Simulation summary

Formula	Space group	Case	Method	Theoretical energy gap [eV]
tetragonal YGaSi2	P4/mmm, tetragonal	in the unit cell of YGaAl2	DFT (r2SCAN)	0.00
monoclinic Sn2GeSiO8	C2/m, monoclinic	-	DD-r²SCANH	4.75
monoclinic Sc2Te2Se	Cc, monoclinic	-	DFT (r2SCAN)	0.78
Ba2OsH6	Fm-3m	-	hybrid DFT (HSE06)	3.11
trigonal SrLaAu2P2	P-3m1, trigonal	under uniaxial strain of -3.6% in the [11-20] direction	WC	0.00
hexagonal HfNiC	P-62m, hexagonal	-	DFT (LDA)	0.00
fergusonite LuNbO4	C2/c, monoclinic	-	RS-DDH	5.72
triclinic Cs2Bi2O5	P1, triclinic	under uniaxial strain of -0.75% in the [100] direction	hybrid DFT (HSE06)	2.40